{"formula": "Mg2RuH6", "sg": "Fm-3m", "case": "(111) surface, 11.4 Å film", "xc": "BLYP", "valence band maximum below the vacuum level [eV]": 5.0}
{"formula": "KSbZn", "sg": "P-6m2", "case": "(11-20) facet, film thickness 6.7 Å", "xc": "PBEsol", "valence band maximum below the vacuum level [eV]": 3.8}